Calculated properties

| Crystal | Symmetry | System | Method | Remark | Result |
|---|---|---|---|---|---|
| Al3FeTi2 | P6_3/mmc, No. 194 | Mn incorporated on the Fe sublattice, 25% Mn doping | DFT (r2SCAN) | doubtful: the cells may be in different spin or electronic states, so their differences needn't come from the stated change | DOS within ~0.4 eV of EF 0.770 states/eV per atom; spin polarization near the Fermi level 2.78 %; total magnetization of the cell 9.195 μ_B |
| PtLa2Si2 | C2/m, No. 12 | neutral H interstitial defect, 30 atoms/cell | BEEF-vdW | doubtful: the average over energy may be far from the value at the Fermi level itself, and can even change the other way | DOS within ~0.4 eV of EF 0.617 states/eV per atom |
| Al3Ga4ZnCa2 | P-4m2, No. 115 | neutral vacancy on the Ga sublattice (site 3 of 3), 30 atoms/cell | DFT-PBEsol | - | DOS within ~0.4 eV of EF 0.288 states/eV per atom |
| ZrY2CaAs4 | P2/m, No. 10 | neutral Ca antisite on the Zr site, 32 atoms/cell | DFT-PBEsol | - | DOS within ~0.4 eV of EF 0.283 states/eV per atom |